At the ωB97M-V//r²SCAN+rVV10 level, the reaction SiH4(g) + Cl* → SiH3* + HCl(g) (exchange with a surface group; the two bonds swap partners) at a surface Si atom that is rebonded to a step on Cl-covered Si(001)-2×1 with rebonded SB steps (4.73 nm² cell) (remark: not checked against measurements) shows an adsorption energy of the reactant before it reacts (negative values mean binding) of -0.33 eV, a reaction energy from separated reactants to separated products of 0.61 eV, a reaction energy ΔE, separated reactants → adsorbed products (before desorption) of 0.50 eV and an energy needed to release the adsorbed product into the gas phase of 0.11 eV.
At the PBE0-D3(BJ) level, the gas-phase reaction ZnH2 → ZnH + H shows a DH_298 (bond dissociation enthalpy) of 315.1 kJ/mol and a reaction entropy at 298 K and 1 bar of 118 J/(mol K).
At the r²SCAN+rVV10 level, a periodic (110) heterostructure of alternating SrTiO3 and LaScO3 perovskite layers (alternating 1 and 1 cation layers, zero stress, space group P21, pseudocubic axes with a ≤ b) (remark: this method missed its lab check; the cell is polar, so this may be a frozen ferroelectric's response; omits the quantum motion that keeps real SrTiO3 non-polar) shows an a-axis soft-mode frequency of 95 cm^-1, a soft-mode wavenumber along b of 95 cm^-1, a soft-mode frequency along the c axis of 146 cm^-1, a soft-mode fraction of the ionic dielectric constant along a of 0.23, a Δε_soft/ε_ion along b of 0.10 and a soft-mode share of the c-axis lattice permittivity of 0.38.
According to LDA, anatase TiO2 with 1 La for Ti and 1 Ta for Ti in 16 formula units (lowest arrangement found, stress-free, space group C2, the ideal anatase cell's axes a ≤ b, single domain at 0 K and fixed strain) (remark: the same calculation in r2SCAN+rVV10 missed its lab check; the cell is polar, so this may be a frozen ferroelectric's response) has a smallest principal value of the zero-frequency dielectric tensor of 21.7, an intermediate principal static relative permittivity of 37.9 and a largest principal zero-frequency dielectric constant of 39.1.
At the HSE06 on r²SCAN geometries level, the O atom (of those within 4 Å) whose 1s level changes most at an O vacancy holding one H (charge +1) in amorphous In-Ga-Zn oxide (In:Ga:Zn = 2:1:1) (remark: such values missed their lab check; a learned potential made the glass; some sites include a lasting rearrangement of the glass) shows a mean absolute nuclear quadrupole coupling constant C_Q of oxygen-17 across the 4 sites bonded to 3 indium and 1 gallium neighbours of 2.51 MHz.
According to RPBE//rev-vdW-DF2, the reaction CNH2* → NH2* + C* on Si-terminated ZrSi2(021) (axes c < a < b) has an energy barrier for the surface reaction from the adsorbed initial state of 0.43 eV.
At the transition-state theory on ωB97M-V//r²SCAN+rVV10 level, methoxo(methyl)bis(methylcyclopentadienyl)hafnium adsorbed on a full inhibitor layer of (dimethylamino)trimethylsilane (bound by SiMe3(NMe2) + H* → SiC3H9* + C2H7N; 2.8 per nm²) on a-SiO2 with a surface OH coverage of 4.1 per nm² (in-plane cell area 1.45 nm², pressure of the gas 10 Pa) (remark: not checked against measurements; one patch of a glass that a learned potential made; the slab has a lower form; with estimated vibrations) shows a log10 θ_mol,eq (fractional, non-reactive) at 250 °C of -7.6.
At the r²SCAN+rVV10 level, the reaction TiCl4 → TiCl3* + Cl* (dissociative adsorption) on pristine Rh(111) surface (cell cross-section 0.99 nm² parallel to the surface) (remark: not checked against measurements; r2SCAN+rVV10's magnetism here may be an artefact) shows an adsorption energy of the reactant before it reacts (negative values mean binding) of -2.97 eV and an energy of the product relative to the separated reactants of -3.00 eV.
According to PBEsol, ZrO2:Ga (Pca2₁, 6.25% cation-site substitution, 1.56% of O sites vacant for charge balance) (no applied stress, one quasirandom Zr30Ga2O63 supercell, single-domain homogeneous reversal, Pbcm-mediated, O crossing from one side of the cation planes to the other) (remark: the same calculation in r2SCAN+rVV10 missed its lab check; real films switch at far lower fields) has an E_c (intrinsic, max. path slope, forward) of 14.8 MV/cm and an intrinsic coercive field from the maximum slope of the switching path, backward of 13.0 MV/cm.
At the r²SCAN with semicore states level, an O atom (bonded to 1 In and 2 Ga at 1.85 to 2.08 Å) (the higher in coupling of 2 such) in a-InGaZnO (In:Ga:Zn = 1:4:1) (defect-free, melt-quenched sample 2) (remark: such values missed their lab check; a learned potential made the glass) shows a C_Q (e²qQ/h) of ¹⁷O of 6.70 MHz.
At the ωB97X-D3(BJ) level, the transition state of the gas-phase silylation MoCl5 + SiHCl3 → Mo(SiCl3)Cl4 + HCl (doublet path) shows a magnitude of the imaginary wavenumber of 606 cm^-1, an additional inter-reactant Mo–H bond distance of 1.91 Å, a Mo-H Mayer bond order (extra bond between the reactants) of 0.20, a Hirshfeld charge of the first reactant fragment of -0.09 e and a sum of atomic spin populations over the first reactant of 1.04.
According to RPBE//rev-vdW-DF2, decomposition of adsorbed Co(CO)4 to adsorbed Co(CO)3 and adsorbed CO on the Co(0001) surface (remark: it probably has a faster way to split; further bonds break past the saddle) has a saddle-point energy with respect to the gaseous reactant of -1.02 eV.
According to RPBE//rev-vdW-DF2, the reaction CCO* → CO* + C* on W(110) (remark: not checked against measurements) has a reaction energy relative to isolated adsorbed species, without coadsorbate interactions of -0.22 eV.
According to optB86b-vdW on r²SCAN geometries, Al migration by the vacancy mechanism in V2AlC (P63/mmc) (self-diffusion) (remark: not checked against measurements; activation energies built on it missed their lab check) has a migration barrier within the (001) plane of 0.74 eV.
At the HSE06 on r²SCAN geometries level, the P6₃mc phase of ZnO with 2.08% of its zinc atoms replaced by antimony (8.8×10²⁰ cm⁻³) (neutral impurities periodically arranged on sites of 3m symmetry, undoped crystal's r2SCAN cell dimensions, no spin-orbit interaction) (remark: this method missed its lab check; another form is close in energy, and other methods may prefer it) shows a Fermi energy E_F above the valence-band maximum (VBM) of 3.493 eV, a blue shift of the absorption edge of 1.104 eV, an electron optical effective mass of 0.457 m0 and an ω_p (unscreened) of 1.63 eV.
According to rev-vdW-DF2, Al(C2H5)(acac) on Al/Co-terminated CoAl(110) (acac: acetylacetonate) (remark: the program warned about an electronic state) has a net atoms-in-molecules (AIM) charge of the adsorbate of -0.76 e, an adsorption-induced work function change at a coverage of one adsorbate per 1.6 nm² of -0.44 eV and a largest harmonic frequency of the adsorbed species of 3025 cm^-1.
At the HSE06 on r²SCAN+rVV10 geometries level, ZrO2:Sr (Pca2₁, 3.12% cation-site substitution, 1.56% of O sites vacant for charge balance) ((001) thin film under +3% biaxial strain, one quasirandom Zr31SrO63 supercell) (remark: not checked against measurements) shows a computed energy band gap (counting any defect levels) of 5.0 eV.
At the r²SCAN + a Boltzmann-Landauer line model level, a polycrystalline CsCl-type RhAl interconnect line with no liner (2:1 depth:width trench, 295 K, diffuse surface scattering, grain length = wire width) (remark: not checked against measurements; some of the line model's inputs missed their lab checks; the comparison may favor copper; the grain boundaries' resistance may not be converged) shows a R_line/R_Cu (1 nm liner) in a 10 nm wide trench of 4.72, a R_line/R_Cu (1 nm liner) in a 20 nm wide trench of 5.37 and a R_line/R_Cu (1 nm liner) in a 50 nm wide trench of 4.92.
At the r2SCAN level, ZrO2:In (Pca2₁, 6.25% cation-site substitution, 1.56% of O sites vacant for charge balance) (unstressed, disorder represented by a single Zr30In2O63 quasirandom cell) (remark: not checked against measurements) shows a B_VRH of 203 GPa and a shear modulus (Voigt–Reuss–Hill average) of 98 GPa.
At the RPBE//rev-vdW-DF2 level, the reaction SiHN(CH3)2* → N(CH3)2* + SiH* on Co/Si-terminated CoSi(100) shows an energy barrier for the surface reaction from the adsorbed initial state of 0.84 eV.
According to r2SCAN, indium (I4/mmm) (body-centred tetragonal structure, in tension along [001], other stresses relaxed) (remark: in r2SCAN the structure is unstable, or nearly so, even before it's strained) has a transverse strain ε_[100] under an applied tensile strain of 45% of -7.1 %, a transverse strain ε_[100] under an applied tensile strain of 47.5% of -7.1 % and a transverse strain ε_[100] under an applied tensile strain of 50% of -7.2 %.
At the r2SCAN level, an H atom (neighbours Zn at 1.74 Å (which has 4 O), Zn at 1.76 Å (4 O); nearest O at 2.30 and 2.36 Å) with the most spin in its sphere at interstitial H (charge 0; as H on metal; nearest metals Zn at 1.7 Å, Zn at 1.8 Å, In at 3.0 Å, In at 3.1 Å and Zn at 3.2 Å) in In-Zn-O in the amorphous phase (In:Zn at. ratio 1:1) (remark: a learned potential made the glass; the structure isn't a minimum in HSE06; this form is never the stable one in HSE06) shows a Fermi contact term of the ¹H hyperfine interaction of 688 MHz, a ¹H HFCC (smallest-magnitude principal component) of 685 MHz, an A_mid(¹H) (hyperfine principal value of intermediate magnitude) of 688 MHz and a principal hyperfine parameter A_ii of ¹H (largest in magnitude) of 690 MHz.
At the RPBE//rev-vdW-DF2 level, adsorbed AlCl on the (110) surface of molybdenum (1.12 nm² of surface per periodic cell) (remark: not checked against measurements; lies above a mixture of thinner and denser layers in rev-vdW-DF2) shows a mean adsorption energy per adsorbate at 3.6 per nm² (negative values mean binding) of -2.42 eV.
According to rev-vdW-DF2, gaseous Al(C3H9As)Cl3 (C3H9As has SMILES C[As](C)C) (from the crystal with space group P21/m, 2 formula units per primitive cell, hypothetical packing copied from the Ga analogue) has a dipole moment magnitude of 7.34 D, a lowest harmonic frequency of 19 cm^-1, a mean bond length ⟨d(Al–Cl)⟩ of 2.126 Å and a mean bond length ⟨d(Al–As)⟩ of 2.517 Å.
At the PBE0-D3(BJ)//ωB97X-D3(BJ) level, the gas-phase dissociative electron attachment e⁻ + Hf(SH)2 → Hf(SH)⁻ (rearranged) + SH (remark: not checked against measurements) shows a thermodynamic threshold (T = 0 K) of 1.38 eV.
According to r²SCAN+rVV10, the etch step (*N)2(*NH)Si(SH) + H2O(g) → (*N)2Si(OH)(SH)···*NH2 (H2O adding across the Si-N back bond (to *NH)) on β-Si3N4(0001) with 6.0 NH2 and 6.0 NH per nm² (1.50 nm² cell) has a length of the new silicon–oxygen bond in the reaction product of 1.73 Å and a length of the new nitrogen–hydrogen bond in the reaction product of 1.04 Å.
At the PBE0-D3(BJ)/SMD//B3LYP-D4 level, the reaction HBr + In(OH)2(NH2)(H2O) → NH3 + InBr(OH)2(H2O) in aqueous solution (1 M undissociated species in pure water, implicit solvent only) (remark: checked against only a few measurements) shows a free energy of reaction ΔG_r (T = 25 °C) of -71.7 kJ/mol.
According to r²SCAN+rVV10, one Au atom on free-standing pristine monolayer 1H-MoS2, at 2% biaxial tension (where it lands) (remark: this method missed its lab check) has a distance from the sheet's mid-plane of 3.81 Å.
At the r²SCAN+rVV10//rev-vdW-DF2 level, the elementary step *CH2CHC → *CHCHC + *H on tetragonal-phase MoSi2(110) with mixed Mo/Si termination (remark: the same calculation in rev-vdW-DF2 missed its lab check) shows an energy barrier for the surface reaction from the adsorbed initial state of 1.00 eV.
According to HISS, O vacancy in the vicinity of the a-SiO2/a-Al2O3 interface (depth 4.1 Å from interface 2 into amorphous Al2O3, site bonded to 3 Al, E_F at VBM(a-Al2O3), relative to gas-phase O2 molecules) (remark: one site in one model; includes a wider rearrangement of the stack; the carrier is trapped on other atoms nearby; not checked against measurements) has a ΔE_f, charge state +1 of 2.13 eV.
According to LAK on r²SCAN geometries, an O atom (bonded to 3 Ga; 3.48 Å from the defect) at an O vacancy holding one H (charge +1; as H on metal; the missing O was bonded to 3 Ga; nearest metals Ga at 1.8 Å, Ga at 2.2 Å, Ga at 2.3 Å, Ga at 2.8 Å and Ga at 3.4 Å) in In-Ga-O in the amorphous phase (In:Ga at. ratio 1:5) (remark: such values missed their lab check; a learned potential made the glass) has a C_Q (e²qQ/h) of ¹⁷O of 4.77 MHz.
According to PBEsol, (Ga, Mo) co-doped rutile TiO2 with 2 Ga and 1 Mo on Ti sites in 8 formula units (lowest-energy config. found, stress = 0, s.g. Imm2, ideal-rutile axes a ≤ b) (remark: not checked against measurements; the cell is polar, so this may be a frozen ferroelectric's response; undoped rutile TiO2 comes out much too soft; includes local shifts around the defects) has an ionic polarization P_ion (nominal charges) of 12.7 μC/cm2.